Computed values

formula, symmetry, case, method, remark, result
tetragonal Ba4SiGe3N8, "P-4, tetragonal", -, r²SCAN50, -, median energy of the optical transitions 11.14 eV
rhombohedral PtPdNi2, "R-3m, rhombohedral", -, MACE-MPA-0 (machine-learned potential), -, elastic constant C44 45.46 GPa; Poisson's ratio (Hill average) 0.355; longitudinal speed of sound in a polycrystal 4.729 km/s; transverse speed of sound in a polycrystal 2.243 km/s; elastic Debye temperature 315.4 K
trigonal TiMnCrO6, "P312, trigonal", -, PBEsol+SOC, not the ground state, magnetic moment 0.56 μB/atom
orthorhombic ZnV2O6(110), "Amm2, orthorhombic", 5.6 Å thin film, r²SCAN, -, surface energy 0.49 J/m2
trigonal Au3Ag5In4, "P3m1, trigonal", "neutral antisite Au on the Ag sublattice (Au_Ag) (next to 6 Ag and 6 In), 48-atom simulation cell", r²SCAN, -, mean outward shift of the defect site's first shell of neighbours -0.013 Å; largest shift of a host atom 0.055 Å
orthorhombic RbHg2F5, "Immm, orthorhombic", "neutral missing Rb atom (v_Rb), 32-atom supercell, referenced to the pure elements", HSE06, doubtful: it includes the strain energy of another functional's geometry, formation energy 6.36 eV
Pd5Sn, R32, -, r²SCAN, -, density of states within about 0.2 eV of the Fermi level 0.575 states/eV per atom
tetragonal Ru3GeSi2, "P4/mmm, tetragonal", "neutral antisite Ru on the Si sublattice (Ru_Si), 24-atom supercell, referenced to the pure elements", PET-OMAD-S (machine-learned potential), -, formation energy 2.56 eV
trigonal In3SbTe2, "P-3m1, trigonal", "P-for-Te substitution (P_Te), 1 out of 8", MS-B86bl, -, density of states within about 0.4 eV of the Fermi level 0.347 states/eV per atom
Fr2TlRhF6, Fm-3m, "(110) surface, 6.5 Å film", TM, doubtful: it includes the strain energy of another functional's geometry, surface energy 0.30 J/m2
monoclinic Ba2TiO4, -, "Br-for-O substitution (Br_O) (site 1 of 4), 1 out of 16", GW (G0W0@r²SCAN), -, calculated widest gap near the Fermi level 3.186 eV; calculated gap between filled and empty levels 2.057 eV
LiSbO3, R-3c, "(11-20) surface, 7.8 Å film", r²SCAN, -, calculated smallest direct gap 1.665 eV
cubic Y4Bi3, "I-43d, cubic", -, r²SCAN, -, lattice constant a 9.376 Å
orthorhombic MgCo2P2, "Fmmm, orthorhombic", -, HSE06, -, calculated band gap 0.00 eV
B11 TiAg, P4/nmm, "(101) surface, 13.5 Å film", rMS-RPBEl, doubtful: it includes the strain energy of another functional's geometry, surface energy 1.71 J/m2
triclinic Rb2Al2Se3S, "P1, triclinic", -, r²SCAN, -, volume 31.2 Å³/atom
cubic In3GaSe4, "Pm-3m, cubic", -, r²SCAN, -, density of states within about 0.4 eV of the Fermi level 0.377 states/eV per atom
tetragonal Nb2Cu(101), "I4/mcm, tetragonal", 7.6 Å thin film, PBEsol, -, calculated band gap 0.00 eV
orthorhombic AlBNP, "Pmc21, orthorhombic", -, LDA, -, calculated widest gap near the Fermi level 0.781 eV; calculated gap between filled and empty levels 0.781 eV
monoclinic Mn3Co2(001), "C2/c, monoclinic", 5.8 Å thin film, LDA, doubtful, work function 4.45 eV
InAl3P2Sb2, R3m, "(11-20) surface, 6.3 Å film", r²SCAN+SOC, doubtful: it includes the strain energy of another functional's geometry, surface energy 0.69 J/m2
monoclinic SnZr2MoS8, "C2/m, monoclinic", "neutral Zr self-interstitial (Zr_i), 24-atom simulation cell", TPSS, -, density of states within about 0.4 eV of the Fermi level 0.410 states/eV per atom
monoclinic Ir2NiGe4, "C2/m, monoclinic", -, PBEsol, -, lowest optical phonon at the zone centre (negative if imaginary) 94.87 cm⁻¹
rhombohedral SrPbSe2, "R-3m, rhombohedral", "neutral interstitial Cu atom (Cu_i), 28-atom supercell, referenced to the pure elements", AM05, doubtful: it includes the strain energy of another functional's geometry, formation energy 2.21 eV
L21 MnIr2Ga, -, "Cr-for-Mn substitution (Cr_Mn), 1 out of 8", PBEsol, -, substitution energy 0.27 eV
Sc2NiAs, Amm2, -, r²SCAN, -, volume 17.7 Å³/atom
tetragonal SrCu4Sn2, "I4/mcm, tetragonal", -, r²SCAN, -, density of states within about 0.4 eV of the Fermi level 0.274 states/eV per atom
ScZrGe, P4/nmm, "(001) surface, 15.0 Å film", r²SCAN+rVV10, -, density of states within about 0.2 eV of the Fermi level 0.590 states/eV per atom
orthorhombic BeHg3Te4, "Amm2, orthorhombic", "Bi-for-Te substitution (Bi_Te) (next to 1 Be and 3 Hg), 1 out of 16", HSE06, -, substitution energy 1.61 eV
tetragonal MgSnN2(110), "I-42d, tetragonal", 3.4 Å thin film, r²SCAN, -, electron affinity 4.11 eV
hexagonal TiAgIn, "P63/mmc, hexagonal", -, PBEsol, -, elastic constant C33 185.1 GPa; elastic constant C44 41.37 GPa; Poisson's ratio (Hill average) 0.307; longitudinal speed of sound in a polycrystal 4.645 km/s; transverse speed of sound in a polycrystal 2.449 km/s; elastic Debye temperature 310.4 K
monoclinic RbAg3Se2, "C2/m, monoclinic", "neutral Se self-interstitial (Se_i), 36-atom supercell, referenced to the pure elements", PET-OMAD-S+D3(BJ) (machine-learned potential), doubtful, formation energy 1.40 eV